First-principles data

At the r²SCAN+rVV10 with HSE06 band edges level, cubic Ag$_{2}$O(100) deposited on orthorhombic Ag$_{3}$PS$_{4}$(100) shows a valence-band offset (film minus the substrate) of 0.30 eV and a conduction-band offset (film minus the substrate) of -0.96 eV.
According to r²SCAN+rVV10 with dielectric-dependent hybrid r²SCAN band edges, tetragonal AlInP$_{2}$(100) [zincblende (110)] deposited on cubic SiGe(110) (remark: not checked against measurements) has a valence-band offset (film minus the substrate) of -1.13 eV and a conduction-band offset (film minus the substrate) of 0.23 eV.
According to r²SCAN+rVV10 with dielectric-dependent hybrid r²SCAN band edges, cubic GaP(110) deposited on cubic Ge(110), coincidence cell 3 (remark: this method missed its lab check) has a valence-band offset (film minus the substrate) of -1.13 eV and a conduction-band offset (film minus the substrate) of 0.56 eV. When the interface of Ge with GaP is measured, the valence band offset is 0.8 eV (in size, (110) face, amorphous Ge on GaP(110), photoemission) and the conduction band offset is 0.77 eV (GaP's edge is the higher, (110) face, amorphous Ge on GaP(110), photoemission).
According to r²SCAN+rVV10 with HSE06 band edges, hexagonal WSe$_{2}$(0001) deposited on trigonal ZrSe$_{2}$(0001) has a valence-band offset (film minus the substrate) of 0.58 eV and a conduction-band offset (film minus the substrate) of 1.15 eV.
At the r²SCAN+rVV10 with HSE06 band edges level, tetragonal ZnSnP$_{2}$(110) deposited on cubic CdS(110) (remark: not checked against measurements) shows a valence-band offset (film minus the substrate) of 0.98 eV and a conduction-band offset (film minus the substrate) of 0.59 eV.
At the r²SCAN+rVV10 with HSE06 band edges level, R-3m SnSb2Te4(0001) on R-3c Cr2O3(0001) shows a valence-band offset (film minus the substrate) of 1.59 eV and a conduction-band offset (film minus the substrate) of -2.74 eV.
At the hybrid DFT (HSE06) level, cubic CuI(110) deposited on tetragonal CuInS$_{2}$(101) (remark: this method missed its lab check) shows a valence-band offset (film minus the substrate) of 0.47 eV and a conduction-band offset (film minus the substrate) of 1.82 eV. Measurements on the interface of CuI with CuInS2 find a valence band offset of 0.1 eV (in size, core-level XPS).
At the r²SCAN+rVV10 with HSE06 band edges level, rhombohedral SbI$_{3}$(0001) deposited on wurtz-stannite Cu$_{2}$CdSiS$_{4}$(010) shows a valence-band offset (film minus the substrate) of -0.37 eV and a conduction-band offset (film minus the substrate) of -0.54 eV.
According to r²SCAN+rVV10 with HSE06 band edges, cubic SrTiO$_{3}$(110) deposited on orthorhombic Pb$_{3}$O$_{4}$(100) has a valence-band offset (film minus the substrate) of -0.66 eV and a conduction-band offset (film minus the substrate) of 0.94 eV.
According to r²SCAN+rVV10 with HSE06 band edges, monoclinic SrBi$_{2}$O$_{4}$(100) deposited on rhombohedral KYS$_{2}$(10$\bar{1}$4) has a valence-band offset (film minus the substrate) of -0.60 eV and a conduction-band offset (film minus the substrate) of -0.32 eV.
At the r²SCAN+rVV10 with HSE06 band edges level, tetragonal LaCuOS(001) deposited on kesterite Cu$_{2}$ZnGeTe$_{4}$(001) shows a valence-band offset (film minus the substrate) of -0.58 eV and a conduction-band offset (film minus the substrate) of 1.89 eV.
At the r²SCAN+rVV10 with HSE06 band edges level, cubic BeS(110) deposited on cuprite Cu$_{2}$O(110) shows a valence-band offset (film minus the substrate) of -1.68 eV and a conduction-band offset (film minus the substrate) of 0.44 eV.